At the optB88-vdW//rev-vdW-DF2 level, *AlH2Br → *AlHBr + *H on Al3Ta(110) (Al-terminated) (remark: the same calculation in rev-vdW-DF2 missed its lab check; the top lies below the separated reactants or products) shows a forward barrier Ea,fwd, referenced to the adsorbed reactant of 0.57 eV and a transition-state energy relative to the gas-phase reactant of -1.56 eV.

According to r²SCAN, polar orthorhombic (space group No. 29) ZrO2 co-substituted with Al (3.12% of cation sites) and Y (3.12% of cation sites) plus compensating O-site vacancies (1.56% of O sites) (stress-free, one quasi-random Zr30AlYO63 cell, uniform polarization reversal through the tetragonal structure) (remark: not checked against measurements) has a ΔEsw (switching barrier) of 26.4 meV per formula unit, a ΔE(reversed − initial), same dopant site occupancy of 11.2 meV per formula unit and a spontaneous polarisation along c, taken as half the switched charge of 41.7 μC/cm2.